Computed values

| Formula | Space group | Case | Functional | Remark | Result |
|---|---|---|---|---|---|
| tetragonal chromium palladium telluride CrPd$_{14}$Te | P4/mmm | neutral Pd vacancy (site 4 of 5), 32-atom supercell, referenced to the pure elements | r²SCAN+rVV10 | - | defect formation energy 0.69 eV |
| tetragonal Ta-Ag compound Ta$_{3}$Ag$_{2}$ | I4/mmm | (110) slab, 4.7 Å thick | DFT (r2SCAN) | - | mean distance to the nearest neighbour 2.666 Å; distance between the film's outermost nuclei 2.600 Å; shortest distance between two atoms 2.597 Å |
| V-Al compound VAl$_{5}$ | - | film with its surfaces parallel to the (10$\bar{1}$0) planes, ~13 Å thick ({11-20} of the parent hexagonal lattice), outermost Al replaced by Ga | PBEsol+DMFT | - | largest lasting moment of a d shell in the paramagnet 3.012 μB; largest instantaneous moment of a d shell 3.304 μB |
| L12 TaCo$_{3}$ | Pm$\bar{3}$m | Pb dopant on a Ta site, 1/8 substitution | DFT (r2SCAN) | - | substitution energy 3.34 eV |
| tetragonal Ba-Ag-In compound BaAg$_{3}$In | I4mm | (100) slab, 7.5 Å thick | DFT (r2SCAN) | - | computed band gap 0.00 eV |
| orthorhombic Mo-Ir-Rh compound Mo$_{2}$IrRh$_{5}$ | Amm2 | neutral antisite Mo on the Rh sublattice (site 2 of 3), supercell of 32 atoms | r²SCAN+SOC | - | density of states within about 0.4 eV of the Fermi level 0.707 states/eV per atom |
| tetragonal BaCa$_{2}$PSb | P4mm | - | SevenNet-l3i5 (machine-learned potential) | - | bulk modulus 21 GPa |
| hexagonal tantalum silver sulfide TaAgS$_{2}$ | P6$_{3}$/mmc | - | SevenNet-l3i5 (machine-learned potential) | - | volume 19.5 Å³/atom |
| orthorhombic V-Mn-Ru compound V$_{6}$MnRu | Amm2 | neutral antisite vanadium on the Mn sublattice, 32-atom supercell, referenced to the pure elements | DFT-PBEsol | - | defect formation energy 0.51 eV |
| beta-TaNO | P21/c | Hf substituting for Ta, 1 in 8 | DFT (r2SCAN) | - | lattice constant a 5.001 Å; lattice constant b 5.089 Å; lattice constant c 5.160 Å; mean distance from the doped site to its 7 nearest neighbours 2.164 Å; change in volume per atom 1.205 % |
| cubic Mg-Au-Ag compound Mg$_{2}$AuAg | Fm$\bar{3}$m | (110) slab, 11.5 Å thick | HSEsol | - | work function 4.15 eV |
| orthorhombic plutonium osmium boride PuOsB$_{4}$ | Cmmm | (010) slab, 14.1 Å thick | optPBE-vdW | not the ground state | net moment 0.72 μB/atom |